Computed values

We ran vdW-DF3-opt2 on Mg$_{2}$Ga (P4/nmm) and found that its mean density of states in a window of roughly ±0.2 eV centred on E$_{F}$ is 0.349 states/eV per atom.
When TiTa2Mo (Fm-3m) (on the lattice of TiV2Mo) is calculated with r²SCAN, the mean density of states in a window of roughly ±0.2 eV centred on E$_{F}$ is 1.169 states/eV per atom, the Fermi-surface average of v$_{F}$ is 5.561 10⁵ m/s, the free-carrier plasma energy averaged over all directions is 8.869 eV and the product of resistivity and electron mean free path, averaged over directions is 4.022 10⁻¹⁶ Ω m².
We ran WC on ScCuCoGa (F$\bar{4}$3m) and found that its mean density of states in a window of roughly ±0.2 eV centred on E$_{F}$ is 0.743 states/eV per atom and its Fermi-surface average of v$_{F}$ is 3.755 10⁵ m/s.
We ran PBEsol on Ag3Cu (I4/mmm) and found that its mean density of states in a window of roughly ±0.2 eV centred on E$_{F}$ is 0.278 states/eV per atom, its Fermi-surface average of v$_{F}$ is 12.53 10⁵ m/s, its shear modulus (VRH average) is 32.95 GPa, its E$_{Hill}$ is 91.02 GPa, its elastic tensor component C$_{11}$ is 146.0 GPa and its elastic tensor component C$_{12}$ is 124.2 GPa.
When TiAu$_{2}$ (I4/mmm) is calculated with SCAN+rVV10, the mean density of states in a window of roughly ±0.2 eV centred on E$_{F}$ is 0.466 states/eV per atom, the Fermi-surface average of v$_{F}$ is 2.679 10⁵ m/s, the spin polarisation in the vicinity of the Fermi level is 49.12 % and the maximum spin magnetic moment on a single atom is 0.300 Bohr magnetons.
We ran SG4 on Ge$_{3}$Si$_{2}$C (P3m1) (+0.8% isotropic strain within the (11$\bar{2}$0) plane) and found that its mean density of states in a window of roughly ±0.2 eV centred on E$_{F}$ is 0.109 states/eV per atom, its E$_{strain}$ is 1.409 meV per atom and its average of the two in-plane principal stresses (tension taken as positive) is 1.609 GPa.
We ran HSE06 on Ti$_{2}$Ru$_{3}$Al (P4/mmm) (+3.6% isotropic strain within the (001) plane) and found that its mean density of states in a window of roughly ±0.2 eV centred on E$_{F}$ is 0.337 states/eV per atom, its E$_{strain}$ is 53.79 meV per atom and its average of the two in-plane principal stresses (tension taken as positive) is 16.01 GPa.
We ran SCAN on 2H-TaSe2 (P63/mmc) and found that its mean density of states in a window of roughly ±0.2 eV centred on E$_{F}$ is 0.785 states/eV per atom.
We ran r2SCAN-L on ZnMoN$_{2}$ (P6$_{3}$mc) (+3% isotropic strain within the (10$\bar{1}$0) plane) and found that its mean density of states in a window of roughly ±0.2 eV centred on E$_{F}$ is 0.039 states/eV per atom.
When Au6LiAg (Cmmm) is calculated with r²SCAN, the mean density of states in a window of roughly ±0.2 eV centred on E$_{F}$ is 0.276 states/eV per atom.
We ran PBEsol on L12 Au$_{3}$Cu (-1.5% axial strain in the [111] direction) and found that its mean density of states in a window of roughly ±0.2 eV centred on E$_{F}$ is 0.301 states/eV per atom, its Fermi-surface average of v$_{F}$ is 8.526 10⁵ m/s, its E$_{strain}$ is 0.372 meV per atom and its longitudinal stress in uniaxial tension (+) or compression (−) is -1.251 GPa.
We ran r²SCAN on Sb$_{3}$GaN$_{2}$As$_{2}$ (Cmm2) and found that its mean density of states in a window of roughly ±0.2 eV centred on E$_{F}$ is 0.253 states/eV per atom.
We ran r²SCAN on LaIrAl (P$\bar{6}$2m) and found that its mean density of states in a window of roughly ±0.2 eV centred on E$_{F}$ is 0.712 states/eV per atom.
We ran HSE06 on IrPt3Rh4 (R-3m) (at 4.5 GPa) and found that its mean density of states in a window of roughly ±0.2 eV centred on E$_{F}$ is 1.120 states/eV per atom.
We ran PBEsol on ScZr$_{3}$ (P$\bar{6}$m2) and found that its mean density of states in a window of roughly ±0.2 eV centred on E$_{F}$ is 1.130 states/eV per atom, its Fermi-surface average of v$_{F}$ is 2.289 10⁵ m/s, its shear modulus (VRH average) is 41.79 GPa, its E$_{Hill}$ is 108.0 GPa, its elastic tensor component C$_{11}$ is 147.7 GPa and its elastic tensor component C$_{12}$ is 51.21 GPa.
We ran mBEEF on VWRhPd (Pmmm) and found that its mean density of states in a window of roughly ±0.2 eV centred on E$_{F}$ is 0.555 states/eV per atom and its Fermi-surface average of v$_{F}$ is 5.462 10⁵ m/s.
We ran LDA on Ba3SrN4Br2 (P1) (on the lattice of Ba3SrN4I2) and found that its mean density of states in a window of roughly ±0.2 eV centred on E$_{F}$ is 0.472 states/eV per atom.
We ran GW (G0W0 from PBE) on B2 cobalt monosilicide and found that its mean density of states in a window of roughly ±0.2 eV centred on E$_{F}$ is 0.757 states/eV per atom and its spin polarisation in the vicinity of the Fermi level is -60.87 %.
When NbZr2 (P6/mmm) is calculated with PBEsol, the mean density of states in a window of roughly ±0.2 eV centred on E$_{F}$ is 1.272 states/eV per atom and the Fermi-surface average of v$_{F}$ is 3.300 10⁵ m/s.
We ran WC on Mg$_{3}$Y$_{2}$Sc (P4/mmm) and found that its mean density of states in a window of roughly ±0.2 eV centred on E$_{F}$ is 1.306 states/eV per atom.
When AuSn2 (R-3m) is calculated with rSCAN, the mean density of states in a window of roughly ±0.2 eV centred on E$_{F}$ is 0.482 states/eV per atom and the Fermi-surface average of v$_{F}$ is 9.849 10⁵ m/s.
When WTiO$_{4}$ (Imm2) is calculated with SCAN+rVV10, the mean density of states in a window of roughly ±0.2 eV centred on E$_{F}$ is 0.280 states/eV per atom.
We ran r²SCAN on MoAs$_{2}$ (molybdenum diarsenide) (C2/m) (sheared by +2.25% between the [001] and [010] axes) and found that its mean density of states in a window of roughly ±0.2 eV centred on E$_{F}$ is 0.325 states/eV per atom, its E$_{strain}$ is 2.007 meV per atom and its shearing stress (τ) is 1.699 GPa.
When Sr$_{4}$IrAu (P4/mmm) is calculated with HSE06, the mean density of states in a window of roughly ±0.2 eV centred on E$_{F}$ is 0.210 states/eV per atom.